Computed values

Formula	Symmetry	Method	Remark	Result
BaSi	Cmcm	DFT (PBE)	doubtful	average electron speed at the Fermi level 2.880 10⁵ m/s
WMo3Se8	P-6m2	PET-MAD-S 1.6+D3(BJ) (machine-learned potential)	-	volume per atom 20.7 Å³ per atom